compound  space group  functional  result
Co4 Sn5  P2₁/m  DFT-r2SCAN  volume per atom 17.8 Å^3/atom
Ir3 La8  R3̄  DFT-r2SCAN  reflectance at 450 nm 41 %; reflectance at 550 nm 48 %; reflectance at 633 nm 56 %; reflectance at 650 nm 57 %